tetragonal ordered Zr0.75Ti0.25O2 in I-42m, tetragonal by MACE-MPA-0 (machine-learned potential) → mixing enthalpy with respect to P42/nmc ZrO2 and P42/nmc TiO2 -36.24 meV atom⁻¹
tetragonal ordered Zr0.5Ti0.5O2 in I4_1/a, tetragonal by DFT-PBEsol (remark: doubtful: the cell and its end members may not have kept one structure) → mixing enthalpy with respect to P42/nmc ZrO2 and P42/nmc TiO2 -54.21 meV atom⁻¹
tetragonal ordered Zr0.25Ti0.75O2 in I-42m, tetragonal by DFT-PBEsol (remark: doubtful: the cell and its end members may not have kept one structure) → mixing enthalpy with respect to P42/nmc ZrO2 and P42/nmc TiO2 -4.943 meV atom⁻¹